Crystal	Symmetry	System	Functional	Remark	Surface formation energy [J m-2]
PtPb4	Ccce, #68	(001) slab, t_film = 13.3 Å	DFT (PBE)	doubtful: it includes the strain energy of another functional's geometry	0.5